Compound	Space group	Case	Theory	Remark	Calculated band gap Eg [eV]
Ni3Se4Tl2	Fmmm	sheared by +1.2% between the [010] and [100] axes	PBEsol	doubtful: it relaxed to a cell whose proportions differ from the given one's by over 8%	0.00
Al4As3In2N3	P3m1	sheared by +4.5% between the [0001] and [1-100] axes	HSE06	-	0.00
Al2F8Hf	C2/m	-	LDA	-	2.64
BaPPt2	I4_1/amd	-	LDA	-	0.00
AlFe2V	P4/mmm	-	PBEsol	-	0.00
La4PdO7	C2/m	-	HSE06	-	2.19
Cd2Pb4SeTe5	C2/m	-	PBEsol	-	0.00
Co7Mn	P-6m2	-	HSEsol	-	0.00
Ag2BaSe2SnTe2	Fmm2	-	r²SCAN	-	0.28
Ag2O2Pd	Immm	(010) biaxial strain, ε = +2%	HSE06	-	1.10
La4Ni3O8	I4/mmm	at 4 GPa	PBEsol	-	0.00
BaGe3O4	P-62c	+2.4% biaxial strain in the (10-10) plane, other dimensions held	evGW@r2SCAN	-	3.86